Simulation summary

bare W(110) surface, reaction Mo(NtBu)2(NMe2)2 → Mo(NtBu)(NMe2)2* + NtBu* (Mo(NtBu)2(NMe2)2 = bis(tert-butylimido)bis(dimethylamido)molybdenum) at a full inhibitor layer of pyridine (bound by pyridine → C5H4N* + ½ H2; 4.7 per nm²), less one molecule per cell,, at a gas pressure of 10 Pa, in a 1.48 nm² simulation cell; transition-state theory on r2SCAN+rVV10 (remark: not checked against measurements; from a constrained structure, not a true saddle; the final products' energy is unknown; the inhibitors move aside, over an unknown barrier; with estimated vibrations); log10(net TOF / s⁻¹) at 150 °C, without competing reactions -53.2; log10(net TOF / s⁻¹) at 250 °C, without competing reactions -44.3; log10(net TOF / s⁻¹) at 350 °C, without competing reactions -38.3
OH-terminated amorphous SiO2 (4.1 OH nm⁻²), etch step (*O)2Si(OH)2 + H2O(g) + H2O(g) → (*O)Si(OH)3 + *OH + H2O(g) (H2O breaking the Si-O back bond, with a second H2O as the proton's relay; once the site has reacted with 1 H2O), at the silicon atom originally bound to oxygen at 1.61, 1.63, 1.63 and 1.63 Å, with the 1.63 Å bond being cleaved, 1.45 nm² slab model; HSE06-D3(BJ)//r2SCAN+rVV10 (remark: one patch of a glass that a learned potential made; one site of one small amorphous model; the surface is metastable, as it has a lower form); lowest unoccupied eigenvalue of the reacted slab, referenced to the vacuum level, with no gas-phase products present -1.78 eV
reaction RuO(EtCp)* → RuO* + (EtCp)* on Ru(10-15); harmonic transition-state theory on optB88-vdW//rev-vdW-DF2 (remark: the same calculation in rev-vdW-DF2 missed its lab check on barriers; the barrier may be too low, as DFT didn't follow the whole path); log10 of the forward rate constant in s⁻¹ at 200 °C 10.9; log10 of the forward rate constant in s⁻¹ at 300 °C 11.3; log10 of the forward rate constant in s⁻¹ at 400 °C 11.6; common logarithm of the rate constant of the back reaction in s⁻¹ per site, at 300 °C and unit coverages 7.5
single Cu adatom on the Mo(110) surface alloy with 25 at.% Si in the outermost layer; r2SCAN+rVV10 (remark: the added element's arrangement is assumed); shortest distance to an Si atom at the most stable adsorption site 2.28 Å; zad − z_top(clean) at the lowest-energy site 1.60 Å; Bader charge at the most stable site -0.32 e; absolute Hirshfeld spin moment of the adatom at its most stable site 0.00 Bohr magnetons